Simulation summary

CaTi₂O₅ in Pbam by r²SCAN + SOC => valence spin splitting 0.00 meV, valence spin splitting coefficient α 0.00 eV Å, conduction spin splitting 0.00 meV, conduction spin splitting coefficient α 0.00 eV Å
FrAs4O6Cl in P6/mmm by r²SCAN + SOC => valence spin splitting 0.00 meV, valence spin splitting coefficient α 0.00 eV Å, conduction spin splitting 0.00 meV, conduction spin splitting coefficient α 0.00 eV Å
C₁₂H₁₆N₂O₅ in P1̄ by r²SCAN + SOC => valence spin splitting 0.00 meV, valence spin splitting coefficient α 0.00 eV Å, conduction spin splitting 0.00 meV, conduction spin splitting coefficient α 0.00 eV Å
Ca₃Al₂P₄ in Pnnm by r²SCAN + SOC => valence spin splitting 0.00 meV, valence spin splitting coefficient α 0.00 eV Å, conduction spin splitting 0.00 meV, conduction spin splitting coefficient α 0.00 eV Å
C22H12S in P21 by r²SCAN + SOC => valence spin splitting 0.00 meV, conduction spin splitting 0.00 meV
Pb2CuPaS5 in Cmc21 by r²SCAN + SOC => valence spin splitting 0.00 meV, conduction spin splitting 27 meV, conduction spin splitting coefficient α 0.21 eV Å
Cs₂Hf(BO₃)₂ in R3̄m by r²SCAN + SOC => valence spin splitting 0.00 meV, valence spin splitting coefficient α 0.00 eV Å, conduction spin splitting 0.00 meV, conduction spin splitting coefficient α 0.00 eV Å
LiSr₃TaO₆ in R3̄c by r²SCAN + SOC => valence spin splitting 0.00 meV, valence spin splitting coefficient α 0.00 eV Å, conduction spin splitting 0.00 meV, conduction spin splitting coefficient α 0.00 eV Å
RbKMg₂As₂ in P4mm by r²SCAN + SOC => valence spin splitting 0.00 meV, conduction spin splitting 0.00 meV
Al2SeSBr2 in Cm by r²SCAN + SOC => valence spin splitting 6 meV, valence spin splitting coefficient α 0.17 eV Å, conduction spin splitting 0.00 meV
C₃H₁₀Br₃HgN in P2₁/c by r²SCAN + SOC => valence spin splitting 0.00 meV, valence spin splitting coefficient α 0.00 eV Å, conduction spin splitting 0.00 meV, conduction spin splitting coefficient α 0.00 eV Å
RbHSO₄ in Pc by r²SCAN + SOC => valence spin splitting 0.00 meV, conduction spin splitting 0.00 meV
Nb₂Fe₂BiSb in Pm by r²SCAN + SOC => valence spin splitting 0.00 meV, conduction spin splitting 0.00 meV
beta-Al₂TiO₅ by r²SCAN + SOC => valence spin splitting 0.00 meV, valence spin splitting coefficient α 0.00 eV Å, conduction spin splitting 0.00 meV, conduction spin splitting coefficient α 0.00 eV Å
C₉H₉NO₃S in P1̄ by r²SCAN + SOC => valence spin splitting 0.00 meV, valence spin splitting coefficient α 0.00 eV Å, conduction spin splitting 0.00 meV, conduction spin splitting coefficient α 0.00 eV Å
Zr₆O₁₁ in Pmm2 by r²SCAN + SOC => valence spin splitting 0.00 meV, conduction spin splitting 22 meV
Ga₂HfBr₄Cl₂ in C2/m by r²SCAN + SOC => valence spin splitting 0.00 meV, valence spin splitting coefficient α 0.00 eV Å, conduction spin splitting 0.00 meV, conduction spin splitting coefficient α 0.00 eV Å
K2PdICl3 in Amm2 by r²SCAN + SOC => valence spin splitting 5 meV, valence spin splitting coefficient α 0.09 eV Å, conduction spin splitting 0.00 meV, conduction spin splitting coefficient α 0.05 eV Å
SrLa₂O₄ in Fd3̄m by r²SCAN + SOC => valence spin splitting 0.00 meV, valence spin splitting coefficient α 0.00 eV Å, conduction spin splitting 0.00 meV, conduction spin splitting coefficient α 0.00 eV Å
C₆H₆N₂O₃ in P1̄ by r²SCAN + SOC => valence spin splitting 0.00 meV, valence spin splitting coefficient α 0.00 eV Å, conduction spin splitting 0.00 meV, conduction spin splitting coefficient α 0.00 eV Å
CsPbI2Cl in P4/mmm by r²SCAN + SOC => valence spin splitting 0.00 meV, valence spin splitting coefficient α 0.00 eV Å, conduction spin splitting 0.00 meV, conduction spin splitting coefficient α 0.00 eV Å
YSeS in Immm by r²SCAN + SOC => valence spin splitting 0.00 meV, valence spin splitting coefficient α 0.00 eV Å, conduction spin splitting 0.00 meV, conduction spin splitting coefficient α 0.00 eV Å
CaHgP2O7 in P-1 by r²SCAN + SOC => valence spin splitting 0.00 meV, valence spin splitting coefficient α 0.00 eV Å, conduction spin splitting 0.00 meV, conduction spin splitting coefficient α 0.00 eV Å
C₈H₁₈Cl₂N₂O₂Zn in P1̄ by r²SCAN + SOC => valence spin splitting 0.00 meV, valence spin splitting coefficient α 0.00 eV Å, conduction spin splitting 0.00 meV, conduction spin splitting coefficient α 0.00 eV Å
KPb₂AcCl₈ in Pmmm by r²SCAN + SOC => valence spin splitting 0.00 meV, valence spin splitting coefficient α 0.00 eV Å, conduction spin splitting 0.00 meV, conduction spin splitting coefficient α 0.00 eV Å
BaS in P63/mmc by r²SCAN + SOC => valence spin splitting 0.00 meV, valence spin splitting coefficient α 0.00 eV Å, conduction spin splitting 0.00 meV, conduction spin splitting coefficient α 0.00 eV Å
Rb2PbW3O12 in R-3m by r²SCAN + SOC => valence spin splitting 0.00 meV, valence spin splitting coefficient α 0.00 eV Å, conduction spin splitting 0.00 meV, conduction spin splitting coefficient α 0.00 eV Å
Cs₂AuBr in P4/mmm by r²SCAN + SOC => valence spin splitting 0.00 meV, valence spin splitting coefficient α 0.00 eV Å, conduction spin splitting 0.00 meV, conduction spin splitting coefficient α 0.00 eV Å
MgHF₃ in P2₁/m by r²SCAN + SOC => valence spin splitting 0.00 meV, valence spin splitting coefficient α 0.00 eV Å, conduction spin splitting 0.00 meV, conduction spin splitting coefficient α 0.00 eV Å
AcCoN₃ in C2/m by r²SCAN + SOC => valence spin splitting 0.00 meV, valence spin splitting coefficient α 0.00 eV Å, conduction spin splitting 0.00 meV, conduction spin splitting coefficient α 0.00 eV Å
Fr₂NaAlH₆ in Fm3̄m by r²SCAN + SOC => valence spin splitting 0.00 meV, valence spin splitting coefficient α 0.00 eV Å, conduction spin splitting 0.00 meV, conduction spin splitting coefficient α 0.00 eV Å
LuNb3(PO4)6 in R3 by r²SCAN + SOC => valence spin splitting 5 meV, conduction spin splitting 24 meV